Simulation summary

Calculations on a (11$\bar{2}$0)-oriented surface of BaMgZn$_2$Ga$_2$ [No. 164] (t$_{film}$ = 4.4 Å) with DFT-HSE06 (remark: doubtful: it includes the strain energy of another functional's geometry) yield a surface formation energy of 0.69 J/m2.
With DFT-PBEsol, we obtain for a (110)-oriented surface of Ta$_2$SnO$_6$ [No. 12] (t$_{film}$ = 7.1 Å) (remark: doubtful: the cells may differ in a second way, such as a distortion that only some of them made, so their differences needn't come from the stated change) a surface formation energy of 0.56 J/m2.
With TM, we obtain for a (010)-oriented surface of SrLaAuSTe$_2$ [No. 63] (t$_{film}$ = 14.4 Å) (remark: doubtful: it includes the strain energy of another functional's geometry) a surface formation energy of 0.67 J/m2.
With DFT-HSE06, we obtain for a (001)-oriented surface of Hf$_2$ZnC [No. 63] (t$_{film}$ = 8.9 Å) (remark: doubtful: it includes the strain energy of another functional's geometry) a surface formation energy of 1.83 J/m2.
Calculations on the (100) surface of NiSiSe [Pca21] (8.5 Å film) with HISS (remark: doubtful: it includes the strain energy of another functional's geometry) yield a surface formation energy of 0.77 J/m2.
Calculations on a (101)-oriented surface of Au$_2$In [No. 140] (t$_{film}$ = 11.4 Å) with HSE12s (remark: doubtful: it includes the strain energy of another functional's geometry) yield a surface formation energy of 0.74 J/m2.
With DFT-HSE06, we obtain for a (100)-oriented surface of Ta$_3$W$_2$Mo [No. 10] (t$_{film}$ = 5.6 Å) (remark: doubtful: it includes the strain energy of another functional's geometry) a surface formation energy of 3.52 J/m2.
With BEEF-vdW, we obtain for a (10$\bar{1}$0)-oriented surface of La$_3$PdSn$_3$Ge$_2$ [No. 189] (t$_{film}$ = 13.2 Å) (remark: doubtful: it includes the strain energy of another functional's geometry) a surface formation energy of 0.68 J/m2.
With DFT-r2SCAN, we obtain for a (10$\bar{1}$0)-oriented surface of Ca$_2$CuAl$_3$ [No. 194] (t$_{film}$ = 9.7 Å) a surface formation energy of 0.89 J/m2.
Calculations on a (100)-oriented surface of Rh$_4$Pt$_5$ [No. 139] (t$_{film}$ = 8.2 Å) with DFT-r2SCAN yield a surface formation energy of 2.37 J/m2.
Calculations on a (010)-oriented surface of NaPSe$_3$ [No. 12] (t$_{film}$ = 7.7 Å) with PBEsol+D3(BJ) (remark: doubtful: it includes the strain energy of another functional's geometry) yield a surface formation energy of 0.41 J/m2.
Calculations on a (100)-oriented surface of YZn$_2$Ga$_2$ [No. 139] (t$_{film}$ = 10.1 Å) with DFT-HSE06 (remark: doubtful: it includes the strain energy of another functional's geometry) yield a surface formation energy of 1.10 J/m2.
With MS-B86bl, we obtain for the (100) surface of Rb2MgClBr3 [Immm] (12.5 Å film) (remark: doubtful: it includes the strain energy of another functional's geometry) a surface formation energy of 0.11 J/m2.
With DFT-r2SCAN, we obtain for a (11$\bar{2}$0)-oriented surface of MgYPt$_2$Si$_2$ [No. 164] (t$_{film}$ = 4.2 Å) a surface formation energy of 1.44 J/m2.
With r²SCAN+rVV10, we obtain for a (001)-oriented surface of MgCd$_2$S$_3$ [No. 71] (t$_{film}$ = 11.3 Å) (remark: doubtful: it includes the strain energy of another functional's geometry) a surface formation energy of 0.92 J/m2.
Calculations on the (001) surface of Ta3Nb8 [C2/m] (6.2 Å film) with PET-OMat-S (machine-learned potential) yield a surface formation energy of 2.41 J/m2.
With HISS, we obtain for a (110)-oriented surface of ordered Cd$_{0.75}$Hg$_{0.25}$O [No. 31] (t$_{film}$ = 9.6 Å) (remark: doubtful: it includes the strain energy of another functional's geometry) a surface formation energy of 0.79 J/m2.
With SevenNet-l3i5 (machine-learned potential), we obtain for the (010) surface of MgIn3Sn2 [Cmmm] (14.3 Å film) a surface formation energy of 0.30 J/m2.
With vdW-DF3-opt1, we obtain for a (100)-oriented surface of magnesium selenate [No. 82] (t$_{film}$ = 8.1 Å) (remark: doubtful: it includes the strain energy of another functional's geometry) a surface formation energy of 0.32 J/m2.
Calculations on a (10$\bar{1}$0)-oriented surface of Sc$_3$CoAl$_3$Sn$_2$ [No. 189] (t$_{film}$ = 6.0 Å) with MACE-MPA-0 (machine-learned potential) yield a surface formation energy of 0.99 J/m2.
Calculations on a (110)-oriented surface of Sr$_5$N$_2$S$_2$ [No. 12] (t$_{film}$ = 13.4 Å) with DFT-HSE06 yield a surface formation energy of 0.64 J/m2.
With DFT-PBEsol, we obtain for a (10$\bar{1}$0)-oriented surface of LaPdIn [No. 189] (t$_{film}$ = 19.7 Å) a surface formation energy of 1.20 J/m2.
With DFT-r2SCAN, we obtain for a (100)-oriented surface of Na$_2$PtS$_2$ [No. 36] (t$_{film}$ = 5.3 Å) a surface formation energy of 1.24 J/m2.
With DFT-PBEsol, we obtain for a (001)-oriented surface of Pb$_5$Sn$_2$S$_7$ [No. 2] (t$_{film}$ = 9.2 Å) a surface formation energy of 0.29 J/m2.
With EAM (force field), we obtain for a (10$\bar{1}$1)-oriented surface of Co$_2$Al$_3$ [No. 166] (t$_{film}$ = 7.1 Å) a surface formation energy of 1.38 J/m2.
Calculations on a (111)-oriented surface of lithium hexahydridoplatinate(IV) [No. 225] (t$_{film}$ = 15.3 Å) with optB88-vdW (remark: doubtful: it includes the strain energy of another functional's geometry) yield a surface formation energy of 0.30 J/m2.
With DFT-HSE06, we obtain for a (110)-oriented surface of rock salt gallium monotelluride (t$_{film}$ = 6.1 Å) (remark: doubtful: it includes the strain energy of another functional's geometry) a surface formation energy of 0.43 J/m2.
With DFT-r2SCAN, we obtain for the (110) surface of TiRuO3 [P21/m] (10.8 Å film) a surface formation energy of 1.23 J/m2.
Calculations on a (001)-oriented surface of V$_{10}$Mo [No. 12] (t$_{film}$ = 11.2 Å) with DFT-HSE06 (remark: doubtful: it includes the strain energy of another functional's geometry) yield a surface formation energy of 3.05 J/m2.
Calculations on a (010)-oriented surface of ordered Mg$_{0.5}$Cd$_{0.5}$S [No. 26] (t$_{film}$ = 21.1 Å) with DFT-HSE06 yield a surface formation energy of 0.41 J/m2.
With DFT-HSE06, we obtain for a (110)-oriented surface of ordered Hf$_{0.5}$Zr$_{0.375}$Ti$_{0.125}$ [No. 31] (t$_{film}$ = 10.6 Å) (remark: doubtful: it includes the strain energy of another functional's geometry) a surface formation energy of 2.10 J/m2.
With DFT-PBEsol, we obtain for a (001)-oriented surface of Au$_4$Ag$_3$Sn$_2$ [No. 12] (t$_{film}$ = 17.1 Å) a surface formation energy of 1.00 J/m2.